Task: estimate the DFT-PBEsol result for scandium aluminate (space group R-3c, no. 167) (at a pressure of 20 GPa).
Answer: lattice constant a 5.008 Å, lattice constant c 11.95 Å, density 4.606 g/cm³, mean distance to the nearest neighbour 1.861 Å, shortest distance from Sc to its first shell of neighbours 1.995 Å and longest distance from Sc to its first shell of neighbours 1.995 Å
When ScAlO3 (perovskite, Pnma) at ambient pressure is measured, the density is 4.28 g/cm³.

Task: estimate the DFT-PBE result for CrMg3Nd3Y7 (space group P6_3/mmc, no. 194).
Answer: lattice constant a 9.751 Å and lattice constant c 10.24 Å

Q: What does DFT (r2SCAN) give for NbTi3Si2Ge2 (space group Pmm2)?
A: The lattice constant a is 2.938 Å, the lattice constant b is 8.431 Å, the lattice constant c is 5.080 Å, the density is 5.780 g/cm³, the mean distance to the nearest neighbour is 2.688 Å and the shortest distance from Si to its first shell of neighbours is 2.672 Å.

Q: What does DFT-PBE give for Ba3O9SnTi2 (space group Cmmm, no. 65) ((001) in-plane biaxial strain of -3%)?
A: The lattice constant a is 5.588 Å, the lattice constant b is 16.76 Å, the lattice constant c is 4.184 Å, the density is 6.529 g/cm³, the mean distance to the nearest neighbour is 2.137 Å and the shortest distance from Ti to its first shell of neighbours is 1.930 Å.

Task: estimate the DFT-PBEsol result for AlAsIn2P2 (space group Imm2, no. 44) (-2% strain applied along the [010] axis).
Answer: lattice constant a 4.117 Å, lattice constant b 12.03 Å, lattice constant c 5.868 Å, density 4.495 g/cm³, mean distance to the nearest neighbour 2.431 Å and shortest distance from As to its first shell of neighbours 2.470 Å

Q: What does DFT (r2SCAN) give for Mo7N8W (space group P3m1, no. 156) ((0001) in-plane biaxial strain of +1%)?
A: The lattice constant a is 5.796 Å, the lattice constant c is 5.608 Å, the density is 9.849 g/cm³, the mean distance to the nearest neighbour is 2.144 Å, the shortest distance from N to its first shell of neighbours is 2.118 Å and the longest distance from N to its first shell of neighbours is 2.234 Å.

Q: What does DFT-PBEsol give for Co2GeSi (space group P2_1, no. 4) ((001) in-plane biaxial strain of +1%)?
A: The lattice constant a is 4.530 Å, the lattice constant b is 4.531 Å, the lattice constant c is 4.457 Å, the density is 7.936 g/cm³, the mean distance to the nearest neighbour is 2.330 Å and the shortest distance from Si to its first shell of neighbours is 2.305 Å.

Task: estimate the DFT (r2SCAN) result for GaSnC2 (space group R-3m) (at 7.5 GPa).
Answer: lattice constant a 3.198 Å, lattice constant c 15.43 Å, density 7.745 g/cm³, mean distance to the nearest neighbour 2.232 Å and mean distance from the C site to its 6 nearest neighbours 2.251 Å